Simulation summary

Task: estimate the r²SCAN+rVV10 result for a surface O atom (bonded to Si, and to B of the adsorbate; 0.3 Å below the adsorbate-free surface's top heavy atom) beside the adsorbed product of the step O-H* + BCl3 → O-BCl2* + HCl on hydroxylated α-cristobalite SiO2(101) (single silanols, 4.9 OH/nm²) (adsorbed at an areal density of 0.61/nm²) (remark: the product may have lower forms).
Answer: bond length O-Si 1.64 Å and bond length O-B (to the adsorbate) 1.34 Å

Q: What does rev-vdW-DF2//r²SCAN+rVV10 give for the reaction [C8H20NSi]* + HfCp(NMe2)3 → NMe2* + [C8H20NSi]Hf(C5H5)(NMe2)2* (HfCp(NMe2)3 = (cyclopentadienyl)tris(dimethylamido)hafnium) at a full inhibitor layer of butyl(dimethylamino)dimethylsilane (bound by SiMe2(nBu)(NMe2) → SiC8H20N* + ½ H2; 1.3 per nm²) on clean Cu(111) (1.48 nm² supercell) (remark: not checked against measurements; a structure isn't fully relaxed; from a constrained structure, not a true saddle)?
A: The transition-state energy (relative to the separated reactants) is 2.05 eV and the activation barrier (from the adsorbed state) is 2.85 eV.

Q: What does HSE06 on r²SCAN geometries give for a Zn atom (bonded to 4 O; 3.30 Å from the defect) at an O vacancy (charge +2; the missing O was bonded to 2 In, 1 Ga and 1 Zn; nearest metals Zn at 2.1 Å, In at 2.4 Å, Ga at 2.5 Å, In at 2.7 Å and Zn at 3.3 Å) in a-In–Ga–Zn–O with cation ratio In:Ga:Zn = 3:1:1 (remark: such values missed their lab check; a learned potential made the glass; includes a lasting rearrangement of the glass)?
A: The quadrupole coupling C_Q of ⁶⁷Zn is 20.4 MHz.

Q: What does r²SCAN on r²SCAN+rVV10 geometries give for a surface Zn atom (bonded to 4 O; 1.2 Å below the adsorbate-free surface's top heavy atom; one of 3 alike) beside the adsorbed product of the step O-H* + WF6 → O-WF5* + HF on hydroxyl-covered wurtzite-type ZnO(0001) bearing 5.6 bridge-bonded OH groups per square nanometer (adsorbed at an areal density of 0.92/nm²) (remark: the slab has an unscreened polarization field; the product may have lower forms)?
A: The Bader charge of Zn (ground state) is 1.31 e, the Bader charge of Zn (with the core hole, counting its charge) is 1.88 e and the range of the initial-state Zn 2p3/2 shifts over the like atoms (highest less lowest) is 0.41 eV.

Task: estimate the LAK on r²SCAN geometries result for a Ga atom (bonded to 5 O; 2.96 Å from the defect) at interstitial H (charge -1; as H on metal; nearest metals Ga at 1.6 Å, Ga at 2.4 Å, Ga at 2.6 Å, Ga at 2.9 Å and Ga at 2.9 Å) in glassy Ga2O3 (remark: such values missed their lab check; a learned potential made the glass; the structure isn't a minimum in HSE06; usually not the lowest form at this charge).
Answer: quadrupole coupling C_Q of ⁷¹Ga 5.8 MHz

Q: What does transition-state theory on ωB97M-V//r²SCAN+rVV10 give for the reaction [C5HF6O2]* + HfCl4 → Cl* + [C5HF6O2]HfCl3 at a full inhibitor layer of hexafluoroacetylacetone (enol) (bound by Hhfac + NH2* → C5HO2F6* + NH3; 1.7 per nm²), less one molecule per cell, on non-crystalline Si3N4 with 4.3 surface NH2 and 4.3 surface NH per square nanometer (1.16 nm² supercell, gas pressure 10 Pa) (remark: not checked against measurements; from a constrained structure, not a true saddle; its edge-sharing tetrahedra may be unusually reactive; one patch of a glass that a learned potential made; other bonds change too; the slab has a lower form; with estimated vibrations)?
A: The log10 of the net rate per site in s⁻¹, ignoring competing reactions (150 °C) is -13.6, the log10 of the net rate per site in s⁻¹, ignoring competing reactions (250 °C) is -8.5 and the log10 of the net rate per site in s⁻¹, ignoring competing reactions (350 °C) is -5.1.

Task: estimate the r2SCAN result for an O atom (bonded to 2 In and 1 Zn; to 2 In and 2 Zn without the defect; 3.66 Å from the defect) at interstitial H (charge +1; as a hydroxyl; nearest metals In at 2.5 Å, Zn at 2.7 Å, In at 2.8 Å, Ga at 2.9 Å and In at 3.1 Å) in a-In–Ga–Zn–O with cation ratio In:Ga:Zn = 2:1:2 (remark: not checked against measurements; a learned potential made the glass; without the cell's charged background, about 0.2 eV higher per unit of positive charge; with the core hole its sign may differ).
Answer: initial-state O 1s binding-energy shift (relative to its element's mean in the defect-free film) -0.17 eV and initial-state O 1s binding-energy shift (relative to the same atom without the defect) 0.18 eV

Task: estimate the r²SCAN+rVV10 result for polar orthorhombic (space group No. 29) ZrO2 co-substituted with Y (3.12% of cation sites) and Ga (3.12% of cation sites) plus compensating O-site vacancies (1.56% of O sites) (all stresses relaxed to zero, one SQS model Zr30YGaO63, homogeneous (not domain-wall) switching with polar and spacer layers swapped).
Answer: mean travel of the anions relative to the cations 0.517 Å and effective charge of an anion over its travel -1.97 e

Task: estimate the r²SCAN ΔSCF result for substitutional germanium adjacent to oxygen at an interstitial site in Si (charge 0, atom: Si with 1 O at 1.61 Å, 2 Si at 2.32 Å and 1 Ge at 2.37 Å, 1.6 Å from the defect) (remark: such values missed their lab check; one k-point can split like atoms by about 0.3 eV; the frozen core may make Si's shifts 10 to 20% too large).
Answer: core-level Si 2p binding-energy shift (relative to the perfect crystal) 0.60 eV, initial-state part of the Si 2p shift (relative to the perfect crystal) 0.31 eV and final-state (screening) part of the Si 2p shift (relative to the perfect crystal) 0.29 eV

Task: estimate the r2SCAN result for V_O in amorphous In-Ga-O (In:Ga = 2:1 at. ratio) (simulation cell of 180 atoms, sample ID 6) (remark: a learned potential made the glass; not checked against measurements).
Answer: mean energy over all O sites, relative to the most stable form found (charge +2, each only locally relaxed) 1.80 eV and standard deviation of the energy over all O sites (charge +2, each only locally relaxed) 0.65 eV

Q: What does r²SCAN+rVV10 give for the reaction Ni* + NbCl5(g) → [1 Nb in Ni's place, with 3 Cl adsorbed]* + NiCl2(g) at a top Ni atom (originally bonded to 5 O) on NiO (100) surface, no adsorbates (1.38 nm² surface cell) (remark: not checked against measurements)?
A: The reaction energy of the conversion is -1.70 eV.

Q: What does r²SCAN+rVV10//rev-vdW-DF2 give for Al(CH3)F2_ads → Al(CH3)F_ads + F_ads on aluminum-terminated Al3Ta(110) (remark: the same calculation in rev-vdW-DF2 missed its lab check; the top lies below the separated reactants or products)?
A: The activation barrier from the adsorbed reactant is 0.75 eV and the energy of the transition state relative to the gas-phase reactant is -1.63 eV.